VMo3 (space group Fm-3m), niobium dopant on a vanadium site (Nb_V), 1 of 8 replaced
functional: TM
density of states within about 0.4 eV of the Fermi level: 0.548 states/eV per atom

SrCa2Ga2(100) surface (space group I4/mmm), film thickness 7.3 Å
functional: HSEsol
remark: doubtful: it includes the strain energy of another functional's geometry
surface energy: 0.59 J/m²

ordered CdSe0.5Te0.5 (space group P-4m2)
functional: WC
theoretical widest gap near the Fermi level: 0.356 eV
theoretical gap between filled and empty levels: 0.356 eV

Nb3W4Mo4, thin (100)-oriented layer, thickness ≈ 14 Å, indices referred to the ordered cell
functional: PBEsol
work function: 4.37 eV

VNi6In (space group P4/mmm), neutral indium-site vacancy (v_In), 32-atom supercell
functional: PBEsol
density of states within about 0.4 eV of the Fermi level: 0.962 states/eV per atom

In2GaP3 (space group P2_1), zinc dopant on a gallium site (Zn_Ga), 1 of 4 replaced
functional: HSE06
theoretical widest gap near the Fermi level: 1.573 eV
theoretical gap between filled and empty levels: 0.000 eV

Mn4VPtC2 (space group Immm)
functional: PBEsol
theoretical band gap: 0.00 eV

SnHg3S4 (space group I-42m)
functional: r²SCAN+SOC
theoretical band gap: 0.70 eV

Ir5Rh4Co (space group P4/mmm)
functional: PET-OMat-S (machine-learned potential)
elastic constant C44: 209.9 GPa
Poisson's ratio (Hill average): 0.243
longitudinal speed of sound in a polycrystal: 5.496 km/s
transverse speed of sound in a polycrystal: 3.202 km/s
elastic Debye temperature: 439.5 K

indium(II) selenide (space group Cm)
functional: MACE-MPA-0+D3(BJ) (machine-learned potential)
elastic constant C44: 8.85 GPa
Poisson's ratio (Hill average): 0.271

TaMo2 (space group P-3m1), neutral molybdenum-site vacancy (V_Mo) (next to 8 Mo), 36-atom simulation cell, Mo-rich chemical potentials
functional: r2SCAN
defect formation energy: 4.81 eV

Heusler TaCo2Al, nickel dopant on an aluminum site (Ni_Al), 1 of 8 replaced
functional: PBEsol+DMFT
largest lasting moment of a d shell in the paramagnet: 0.499 μB
largest instantaneous moment of a d shell: 1.458 μB